cubic BaNbO3, j: 0.1, double counting: following, bands: pbesol, kelvin: 600 / PBEsol+DMFT at 600 K with J = 0.1 eV, paramagnetic / paramagnet's gap by DMFT: 0.0 eV / mass enhancement by DMFT: 1.24 / electronic heat capacity coefficient γ by DMFT, per formula unit: 4.5 mJ/(mol K²) / paramagnet's largest lasting local moment along one axis by DMFT: 0.15 μB / largest instantaneous local moment along one axis by DMFT: 1.43 μB
Mo11 Ta5 (space group Pm) / r²SCAN / shear modulus: 109 GPa / Young's modulus: 285 GPa